First-principles data

Crystal, Space group, Case, Theory, HSE06-D4 adsorption energy of CO [eV]
Ag2MnTeO6(0001), P6322, -, the study of adsorption in HSE06+D4 (starting from r2SCAN's structures), -0.83
CuZn2AlS4, I-42m, "(110) surface, slab: large", the study of adsorption in HSE06+D4 (starting from r2SCAN's structures), -0.85
Ga7Se10(001), C2, -, the study of adsorption in HSE06+D4 (starting from r2SCAN+rVV10's structures), -0.31
Cu2Zn3SiS6(001), C2, slab: large, the study of adsorption in HSE06+D4 (starting from r2SCAN's structures), -0.74
AgCd3Pd(PO4)3(010), C2/c, slab: large, the study of adsorption in HSE06+D4 (starting from r2SCAN+rVV10's structures), -0.48
PuCl5(110), C2/c, -, the study of adsorption in HSE06+D4 (starting from r2SCAN+rVV10's structures), -0.12
TmLuCl6(110), C2/c, -, the study of adsorption in HSE06+D4 (starting from r2SCAN's structures), -0.59
V3Ga2C2(0001), P63/mmc, -, the study of adsorption in HSE06+D4 (starting from r2SCAN's structures), -0.78
Ba3InAs3, Pnma, (100) surface, the study of adsorption in HSE06+D4 (starting from r2SCAN's structures), -0.57
CuGaSiTe4(100), I-4, slab: large, the study of adsorption in HSE06+D4 (starting from r2SCAN+rVV10's structures), -0.77
AgCuZnSiS4(110), I-4, slab: large, the study of adsorption in HSE06+D4 (starting from r2SCAN's structures), -0.67
Mg3Cr2F12(110), P-421m, -, the study of adsorption in HSE06+D4 (starting from r2SCAN's structures), -1.18